DFT results

LDA on r2SCAN+rVV10 geometries predicts that a c-ZrO2 (111) slab in vacuum (Fm-3m, 5 cation layers) (at +3% biaxial strain, bare, held to its symmetry) (remark: not checked against measurements) has a total energy of the uncleaved crystal at matching strain relative to that of undeformed monoclinic bulk (space group P21/c) of 183.2 meV per cation. LAK on r2SCAN geometries gives a Zn atom (bonded to 5 O; 2.06 Å from the defect) at an O vacancy (charge +2; the missing O was bonded to 1 In and 3 Zn; nearest metals Zn at 1.9 Å, Zn at 2.1 Å, In at 2.5 Å, Zn at 2.6 Å and Zn at 3.1 Å) in amorphous In-Ga-Zn-O (In:Ga:Zn = 2:1:3) (remark: such values missed their lab check; a learned potential made the glass) a ⁶⁷Zn quadrupole coupling constant (C_Q) of 11.8 MHz. harmonic transition-state theory on rev-vdW-DF2 gives the reaction Rh(acac)(cod)* → Rh(CH3C(O)CHC(CH2)O)(cod)* + H* on Rh(211) precovered with 5.6 Al per nm² (1.78 nm² cell, acac: acetylacetonate, cod: 1,5-cyclooctadiene) (remark: this method missed its lab check on clean surfaces' barriers; it may split as it lands; may be too fast, as any rise to the separated fragments isn't counted) a log10(k1/s⁻¹), forward step, T = 200 °C of 8.8, a log10(k1/s⁻¹), forward step, T = 300 °C of 9.6 and a log10(k1/s⁻¹), forward step, T = 400 °C of 10.1. LAK on r2SCAN geometries gives an In atom (with a share of the trapped electrons; neighbours O at 2.13, 2.20, 2.20 and 2.52 Å; nearest metal In at 2.96 Å; 4.1 Å from the defect) at an O vacancy holding one H (charge -1; as H on metal; the missing O was bonded to 1 In, 1 Ga and 1 Zn; nearest metals Ga at 1.8 Å, Zn at 2.5 Å, In at 2.6 Å, Zn at 3.0 Å and In at 3.5 Å) in amorphous In-Ga-Zn-O (In:Ga:Zn = 4:2:3) (remark: such values missed their lab check, which had only other elements; a learned potential made the glass; it may ionize in a larger cell; metals trap two of the electrons, and in HSE06 such forms are almost never as stable as charge +1) a nuclear quadrupole interaction constant C_Q(¹¹⁵In) of -217 MHz and a quadrupolar asymmetry of 0.53. rev-vdW-DF2 predicts that Ni(EtCp)2 adsorbed on Al/Ni-terminated NiAl(110) precovered with 21.9 Ni per nm² (1.64 nm² cell) (remark: the program warned about an electronic state) has a net charge of the adsorbed species by Bader analysis of 0.21 e, a ΔΦ (after minus before adsorption) of -1.42 eV and a highest-frequency harmonic mode of the adsorbate of 3153 cm-1. r2SCAN+rVV10 predicts that AlN, layered hexagonal, buckling suppressed by constraint, cation-site dopants Mg (8.33%) and Hf (8.33%) (clamped to the wurtzite phase's (0001) plane at -1% biaxial strain, one quasi-random Al40Mg4Hf4N48 cell) (remark: not checked against measurements) has an a of 3.139 Å and a lattice parameter c of 4.529 Å. DD-RSH-CAM predicts that tin substituting for arsenic in tetragonal ordered AlSb0.5As0.5 (P-4m2) (an ordered alloy) (remark: this method missed its lab check) has a minimum stable charge state of -1 e. HSE06 gives lithium in an interstitial position in tetragonal ordered In0.5Al0.5P (P-4m2) (with the pure elements as reservoirs) (remark: a lower state may be missing; not checked against measurements) a defect formation energy at mid-gap of -0.52 eV, a favored charge state for the Fermi level at the gap center of 1 e and a formation energy in the +1 charge state with the Fermi level at the valence band maximum of -1.65 eV. r²SCAN predicts that boron substituting for carbon next to boron substituting for silicon in 3C-silicon carbide (F-43m) (3C polytype, charge +1, C3v symmetry, local vibrational mode: the highest of 2, degenerate, in a phonon gap) (remark: may depend on the cell's size and k-points) has a kinetic energy fraction of the mode localized on the smaller contributor of the 2 C neighbors at 1.65 Å from the defect B of 0.04. ωB97X-D3(BJ) predicts that the gas-phase insertion Al(CH3CH(CH3)O)(CH3)2 + GeH2 → Al(CH3CH(CH3)O)(GeH2CH3)(CH3) has a S(products) − S(reactants) at 298 K and 1 bar of -172.8 J/(mol K) and a zero-point energy difference (products minus reactants) of 17.6 kJ mol⁻¹. ωB97M-V//ωB97X-D3(BJ) gives gaseous Ru(tmm)Cl2(CO)2 (tmm: trimethylenemethane) (remark: a species has a lower, rearranged form) a singlet–triplet splitting E(T) − E(S) of 77.3 kJ mol⁻¹. HSE06 gives phosphorus substituting for calcium in fluorite calcium fluoride (with the pure elements as reservoirs) (remark: not checked against measurements) a defect formation energy at mid-gap of 8.24 eV, a favored charge state for the Fermi level at the gap center of 1 e, a formation energy in the +3 charge state with the Fermi level at the valence band maximum of -4.72 eV, a formation energy in the +1 charge state with the Fermi level at the valence band maximum of 3.52 eV, a formation energy in the 0 charge state with the Fermi level at the valence band maximum of 9.60 eV and a formation energy in the -1 charge state with the Fermi level at the valence band maximum of 16.02 eV. PBEsol + non-self-consistent spin-orbit coupling on rescaled r2SCAN geometries gives a self-supporting film (orientation (001), thickness 5.38 nm) of tetragonal zirconium trialuminide (I4/mmm) (D023 structure, 37 atomic layers, both faces Al-terminated and cut 2.14 Å above the next Al/Zr layer, 300 K, current along [110]) (remark: not checked against measurements) a ballistic conductance per unit width at E − EF = -0.2 eV of 28.1 G₀/nm, a ballistic conductance per unit width at E − EF = -0.1 eV of 29.3 G₀/nm, a ballistic conductance per unit width at E − EF = +0.1 eV of 31.2 G₀/nm and a ballistic conductance per unit width at E − EF = +0.2 eV of 31.9 G₀/nm. DD-PBE0 predicts that fluorine substituting for oxygen in amorphous InGaZnO4 (mean over sites) (remark: a learned potential made the glass; not checked against measurements; some sites trap no further electrons; some of its traps are shallow in r2SCAN, and may ionise in a larger cell) has an E_CBM - E(+/−) of -0.45 eV. r2SCAN+rVV10 predicts that a Pb monomer on Pt(100) has a shortest distance to an Pt atom at the transition state of the lowest-barrier hop of 2.65 Å, a perpendicular height at the transition state for the most favourable hop, referenced to the clean surface's highest atom of 2.26 Å, a Bader charge at the transition state of the lowest-barrier hop of 0.78 e and an unsigned Hirshfeld spin moment of the adatom in the transition state for the easiest hop of 0.00 μB. optB88-vdW//rev-vdW-DF2 gives CH3F(ads) → CH3(ads) + F(ads) on Ti5Si3(0001) with mixed Si/Ti termination (remark: the same calculation in rev-vdW-DF2 missed its lab check; the program warned about an electronic state) an Ea from the adsorbed reactant of 0.42 eV and an Ea,app (from the gas-phase reactant) of -0.20 eV. PBEsol on HSE06 geometries predicts that interstitial Ir in alpha-Al2O3 (R-3c) (charge +2, spin 1/2, about Ci symmetry, nucleus: Ir with 6 O at 2.03 to 2.22 Å and 2 Al at 2.29 Å, part of the defect and with the most spin) (remark: transition-metal guests' couplings missed their lab check; the orbital term is left out, and may be large; the isotropic part lacks core polarization) has an anisotropic ¹⁹³Ir hyperfine constant b (A∥ = a + 2b) of 20.1 MHz. r2SCAN-D4//ωB97X-D3(BJ) predicts that the gas-phase ion-pair formation e⁻ + BMe2(NiPr2) → BMe(NiPr2)⁺ + CH3⁻ + e⁻ (remark: not checked against measurements) has a thermochemical threshold Eth(0 K) of 9.27 eV. HSE06-D3(BJ)//r2SCAN+rVV10 predicts that the reaction O-H* + O-B(OEt)2* → (O)2B(OEt)* + EtOH (later ligand exchange; following O-H* + B(OEt)3 → O-B(OEt)2* + EtOH; the grafted B is bonded to one O of the surface) on a-SiO2 (4.1 OH/nm²) (1.45 nm² cell) (remark: r2SCAN+rVV10 missed its lab check on barriers; one patch of a glass that a learned potential made) has an energy barrier of 1.04 eV, an E(TS) − E(adsorbed products) of 0.34 eV and an overall Ea (max. rise from any state to a later state, incl. desorption) of 1.04 eV. r²SCAN predicts that a Ga atom (bonded to 4 O at 1.82 to 1.90 Å) (the higher in coupling of 2 such) in amorphous In-Ga-Zn oxide (In:Ga:Zn = 1:4:1) (defect-free, quenched sample 7) (remark: such values missed their lab check; a learned potential made the glass) has a ⁷¹Ga quadrupole coupling constant (C_Q) of 12.2 MHz and a quadrupolar asymmetry of 0.83. r2SCAN molecular dynamics predicts that a recoiling As atom in AlAs (F-43m) (bonded to 4 Al, 144-atom cell at 0 K, kicked about 3° off [111], 68° from pointing at a bonded neighbour, on a line that passes 2.1 Å from the Al atom 4.2 Å ahead) (remark: not checked against measurements; the damage lies in a narrow window, as a stronger kick left none; from the kinematics of one head-on collision with a free atom) has a threshold H ion energy for any lasting displacement damage of 261 eV, a threshold He ion energy for any lasting displacement damage of 71.1 eV, a threshold B ion energy for any lasting displacement damage of 31.1 eV, a threshold F ion energy for any lasting displacement damage of 21.2 eV, a threshold Ar ion energy for any lasting displacement damage of 15.1 eV and a threshold As ion energy for any lasting displacement damage of 13.7 eV. HSE06 gives C_Si near the interface of SiO2 on polar 4H-SiC faces, structure model 3 (1.6 Å into the 4H-SiC from interface 2, the C face, (000-1), of 4H-SiC against SiO2, at a site bonded to 4 C) (remark: one site in one model; this method missed its lab check) an A_iso(C-13) at the site of maximum spin density, q = -1 of 153.1 MHz. HISS predicts that platinum substituting for zinc in wurtzite zinc oxide (net spin 1 μB at charge +1 and 0 μB at charge 0) (remark: the spin is unsure; this method missed its lab check) has an E(+/0) - E_VBM of 2.31 eV and an E_CBM - E(+/0) of 1.15 eV. r²SCAN predicts that an O atom (bonded to 2 In and 2 Ga; 3.25 Å from the defect) at an O vacancy (charge 0; the missing O was bonded to 1 In and 2 Ga; nearest metals In at 1.7 Å, Ga at 1.8 Å, Ga at 2.8 Å, Ga at 3.1 Å and In at 3.3 Å) in amorphous In-Ga oxide (In:Ga = 1:2) (remark: such values missed their lab check; a learned potential made the glass; includes a lasting rearrangement of the glass) has a C_Q(¹⁷O) of -2.81 MHz and a quadrupolar asymmetry of 0.65. PBEsol ΔSCF on r2SCAN geometries predicts that an O atom (bonded to 2 Hf at 1.97 to 2.04 Å and 1 La at 2.41 Å; bonded to the added La; 2.7 Å into the monoclinic HfO2(001) from the electrode's outer plane) at La on Ti's site (0.5 Å outside the electrode's outer plane) in a stack of Ti3AlC(001)/m-HfO2(001)/Ti3AlC(001) MIM structure (remark: atoms' shifts narrowly missed their lab check; one small model of the interface; atoms move off their sites; the stack's own moments are left out; the shift's zero is unsure by a few tenths of an eV) has an O 1s core-level shift relative to the mean binding energy 3 to 5.5 Å from the metal in defect-free monoclinic HfO2(001) of -0.90 eV, an initial-state contribution to the O 1s core-level shift relative to the average line 3 to 5.5 Å from the metal in defect-free monoclinic HfO2(001) of -0.53 eV and a final-state part of the O 1s CLS vs. the mean line in pristine m-HfO2(001) at 3–5.5 Å from the metal of -0.37 eV. r2SCAN on HSE06 geometries gives aluminum substituting for indium next to nitrogen substituting for oxygen in bixbyite indium oxide (Ia-3) (charge 0, spin 1/2, on the In site with 6 O at a mean 2.18 Å, about C1 symmetry, nucleus: In with 1 N at 2.16 Å and 5 O at 2.16 to 2.24 Å, 2.16 Å from the atom with the most spin) an indium-115 quadrupole coupling constant eQV_zz/h of -169 MHz and a Voronoi spin population of the atom of -0.007 electrons. HSE06 on r2SCAN geometries gives an O atom (bonded to 1 In, 1 Ga and 1 Zn; 3.89 Å from the defect) at an O vacancy (charge +2; the missing O was bonded to 1 In, 1 Ga and 1 Zn; nearest metals In at 2.2 Å, Ga at 2.3 Å, Zn at 2.4 Å, Zn at 3.2 Å and Zn at 3.3 Å) in amorphous In-Ga-Zn oxide (In:Ga:Zn = 1:1:2) (remark: such values missed their lab check; a learned potential made the glass) a C_Q(¹⁷O) of 5.45 MHz. r²SCAN gives an O atom (neighbours In at 2.05 Å (which has 5 O), Zn at 2.05 Å (4 O), In at 2.08 Å (5 O); 2.72 Å from the defect) at an O vacancy with one H 3.7 Å away (charge -1; as H on metal; the missing O was bonded to 1 In and 2 Zn; the metals nearest to the vacant site are Zn at 1.7 Å, In at 1.8 Å, Zn at 1.8 Å, Zn at 3.0 Å and In at 3.4 Å) in a-InZnO (In:Zn = 2:1) (remark: not checked against measurements; a learned potential made the glass; it may ionize in a larger cell; metals trap two of the electrons, and in HSE06 such forms are almost never as stable as charge +1; without the cell's charged background, about 0.2 eV higher per unit of positive charge; with the core hole its sign may differ) an initial-state chemical shift of the O 1s binding energy from its mean in the defect-free film of -0.11 eV and a change in the atom's initial-state O 1s binding energy on introducing the defect of 0.40 eV. r²SCAN gives BAs (space group F-43m) doped with 5.7×10²⁰ cm⁻³ Zn occupying 1.56% of the B sublattice (periodic array of neutral dopants, at the undoped r2SCAN lattice, no spin-orbit coupling) (remark: not checked against measurements) an EV − EF (undoped host with the same number of holes in jellium) of 0.252 eV. r²SCAN gives the bound B–vacancy pair, with the vacancy on the C site, in cubic hafnium carbide (Fm-3m) (B next to 6 Hf, including the vacancy's formation, B taken from α-rhombohedral B, removed C referred to the pure element) (remark: not checked against measurements) a heat of solution without zero-point correction of 1.48 eV. rev-vdW-DF2 with HSE06 band edges gives lanthanum substituting for molybdenum in hexagonal molybdenum ditelluride (with the pure elements as reservoirs) (remark: not checked against measurements) a defect formation energy at mid-gap of -0.15 eV and a favored charge state for the Fermi level at the gap center of -1 e. PBEsol predicts that the band of the antisymmetric N-C stretch of CH bonded to two C and N (mixed with the rock of CH3 bonded to C; one mode per cell) at the reacting site after the step SiH3(NiPr2) → SiH3* + NiPr2* on bare (0001)-oriented Ru (1.0 nm² cell) (remark: such values missed their lab check in r2SCAN+rVV10; the product may have lower forms) has an ω_harm of 944 cm-1.